At the r2SCAN meta-GGA level, the Zn-Al compound ZnAl₅ (P-1) (remark: doubtful: the cells may differ in a second way, such as a distortion that only some of them made, so their differences needn't come from the stated change) shows a density of states within about 0.2 eV of the Fermi level of 0.339 states/eV per atom.
At the HISS level, hexagonal close-packed Al ([0001] axis strained uniaxially by -1.6%) (remark: doubtful: the k-mesh, or the interpolation on it, may be too coarse) shows a density of states within about 0.2 eV of the Fermi level of 0.347 states/eV per atom.
According to DFT (PBEsol), Sn₃Pb₂Si₃ (tin lead silicide) (Amm2) has a density of states within about 0.2 eV of the Fermi level of 0.157 states/eV per atom.
According to DFT (PBEsol), Ti₄CuC₂Sb (P-6m2) has a density of states within about 0.2 eV of the Fermi level of 0.705 states/eV per atom.
According to HSE06 hybrid DFT, ScHfN2 (P63/mmc) has a density of states within about 0.2 eV of the Fermi level of 0.215 states/eV per atom.
According to DFT (PBEsol), Ga₄N₃As (Pmm2) has a density of states within about 0.2 eV of the Fermi level of 0.095 states/eV per atom.
At the DFT (PBEsol) level, Ta4Cr (R-3m) shows a density of states within about 0.2 eV of the Fermi level of 1.126 states/eV per atom.
According to r2SCAN meta-GGA, Ga3SbNAs3 (Pmm2) (on the lattice of Ga3AlNAs3) has a density of states within about 0.2 eV of the Fermi level of 0.392 states/eV per atom.
At the OFR2 level, Sr2YS3 (P-3m1) (on the lattice of Ca2YS3) shows a density of states within about 0.2 eV of the Fermi level of 0.218 states/eV per atom.
According to DFT (PBEsol), CsCoS₂ (cesium cobalt sulfide) (Immm) ([001] axis strained uniaxially by -3.6%) has a density of states within about 0.2 eV of the Fermi level of 0.706 states/eV per atom, a spin polarisation near the Fermi level of -36.45 %, a largest spin moment on one atom of 0.471 μB, an energy relative to the unstrained cell of 2.636 meV/atom and a uniaxial stress, positive in tension of -0.857 GPa.
According to HSE06 hybrid DFT, Ca₃NiAl₃Si₂ (calcium nickel aluminum silicide) (P-62m) (remark: doubtful) has a density of states within about 0.2 eV of the Fermi level of 0.358 states/eV per atom.
According to HSE12s, Hf₂N (hafnium nitride) (P-3m1) has a density of states within about 0.2 eV of the Fermi level of 0.524 states/eV per atom and a mean Fermi velocity of 4.086 10⁵ m/s.
At the DFT-LDA level, MoWO₅ (molybdenum tungsten oxide) (Amm2) shows a density of states within about 0.2 eV of the Fermi level of 0.323 states/eV per atom.
According to DFT-LDA, the Au-Al compound Au₂Al (I4/mcm) (cell parameters taken from Au₂In) (remark: doubtful) has a density of states within about 0.2 eV of the Fermi level of 0.292 states/eV per atom.
According to HSE06 hybrid DFT, Cu₅Si (copper silicide) (P-62m) ([11-20] axis strained uniaxially by -2%) has a density of states within about 0.2 eV of the Fermi level of 0.224 states/eV per atom, an energy relative to the unstrained cell of 0.415 meV/atom and a uniaxial stress, positive in tension of -0.055 GPa.
According to DFT (PBEsol), the Ta-Ru-Rh-Co compound Ta₂Ru₂RhCo₃ (C2/m) has a density of states within about 0.2 eV of the Fermi level of 0.995 states/eV per atom, a shear modulus (Hill average) of 141.1 GPa, a Young's modulus (Hill average) of 363.2 GPa, a Poisson's ratio (Hill average) of 0.287, a longitudinal speed of sound in a polycrystal of 5.936 km/s and a transverse speed of sound in a polycrystal of 3.246 km/s.